Simulation summary

a collision-limit estimate on CCSD(T)//PBE0-D3(BJ) with Lindemann falloff run on gas-phase reaction PtCl2 → PtCl + Cl (remark: not checked against measurements; the program warned about an electronic state; spin-orbit coupling is treated only roughly) finished: upper-limit log10 k (k in s⁻¹) at 300 °C with 100 Pa of N2 as bath gas = -19.9
scalar-relativistic r2SCAN run on technetium–mercury neutral-atom pair in isolation, lowest-lying state found, central collision (b = 0), energy in the centre-of-mass frame (remark: not checked against measurements; r2SCAN's free Tc atom has a configuration that isn't the lowest in CCSD(T)) finished: closest-approach distance at 1 eV = 2.235 Å, closest-approach distance at 3 eV = 2.063 Å, closest-approach distance at 10 eV = 1.805 Å, closest-approach distance at 30 eV = 1.536 Å, closest-approach distance at 100 eV = 1.231 Å
harmonic transition-state theory on optB88-vdW//rev-vdW-DF2 run on the reaction AlHI* → AlH* + I* on Al/Ni-terminated NiAl(110) (remark: the same calculation in rev-vdW-DF2 missed its lab check on barriers) finished: decadic logarithm of the forward rate coefficient in s⁻¹ at 200 °C = 10.7, decadic logarithm of the forward rate coefficient in s⁻¹ at 300 °C = 11.0, decadic logarithm of the forward rate coefficient in s⁻¹ at 400 °C = 11.2, lg(k_rev/s⁻¹) at 300 °C, site-normalised, unit coverages = 11.1
HSE06 on r2SCAN+rVV10 geometries run on lutetium-doped AlN, hexagonal BN-like polymorph with planarity enforced, 33.3% cation-site doping, on a wurtzite-phase (0001) template at -2% epitaxial strain, single quasirandom Al32Lu16N48 supercell (remark: not checked against measurements) finished: energy difference from the wurtzite film, E − E_film(wurtzite) = 466.9 meV per formula unit
LAK + a wind-force scattering model run on CuAl (C2/m), jump of one host Cu atom into a neighboring Cu vacancy, 2.62 Å jump with fractional vector 0.13, -0.5, -0.01, from the 4i Cu site whose nearest neighbor is Al at 2.38 Å to the 4i Cu site whose nearest neighbor is Al at 2.49 Å, cell with β = 125° (remark: the same calculation in r2SCAN missed its lab check) finished: wind effective valence times resistivity, K, with the current parallel to the atomic jump (negative sign for a wind force along the electron flow) = -80 μΩ cm
PBE0-D3(BJ)/SMD//B3LYP-D4 run on aqueous cleavage of the Si-Si bond of SiH-Si under the dimer of a nine-atom cage cut from Si(100) and capped with H (a cluster model of silicon) by water, adduct-free direct route in pure H₂O, 3 explicit waters in addition to the reactants (remark: this method missed its lab check; the change with temperature is unreliable) finished: log10(k_Eyring/s⁻¹) per bond at 80 °C in pure water = -7.4, log10(k_Eyring/s⁻¹) per bond at 160 °C in pure water = -5.2
rev-vdW-DF2 run on N on Zr's site in free-standing monolayer ZrNCl (β) (remark: one charge is never the lowest in HSE06 (negative U); such values missed their lab check) finished: E(1+/0) - E_VBM = 1.20 eV, E_CBM - E(1+/0) = 0.71 eV, (+1/0) transition level referenced to vacuum = -5.68 eV, E(0/1-) - E_VBM = 0.69 eV, E_CBM - E(0/1-) = 1.22 eV, (0/-1) transition level referenced to vacuum = -6.19 eV
r2SCAN molecular dynamics run on SiC (P63mc), recoiling Si atom, 4H polytype, on one of the polytype's inequivalent sites, bonded to 4 C, 192-atom cell at 0 K, kicked along [1 -0.01 -0.99 -0.23], 4° from pointing at a bonded neighbour, on a line that passes 0.1 Å from the C atom 1.9 Å ahead, one trajectory after a recoil of 20.6 eV finished: PKA displacement at t = 37.42 fs = 0.89 Å, PKA displacement at t = 54.77 fs = 0.48 Å, PKA displacement at t = 84.02 fs = 0.17 Å, PKA displacement at t = 123 fs = 0.21 Å, PKA displacement at t = 184.74 fs = 0.30 Å, PKA displacement at t = 275.71 fs = 0.14 Å